Calculated properties

According to r2SCAN on HSE06 geometries, a Hg substitutional on Al in α-aluminum oxide in R-3c (charge +2, spin 1/2, about C1 symmetry, nucleus: O with 3 Al at 1.93 to 2.11 Å and 1 Hg at 2.05 Å, 2.68 Å from the atom with the most spin) has a ¹⁷O NQCC of -8.70 MHz and a Voronoi atomic spin population ρ of 0.049 electrons.
According to DD-PBE0 on HSE06 geometries, Y on Hf's site next to a vacancy of O in HfO2 in Pca21 (charge 0, spin 1/2, on the O site with 3 Hf at a mean 2.10 Å, about C1 symmetry, nucleus: O with 4 Hf at 2.09 to 2.33 Å, 2.2 Å from the atom with the most spin) (remark: the electron may be partly the host's own; the sign means little, as η is near 1) has a ¹⁷O NQCC of 0.96 MHz.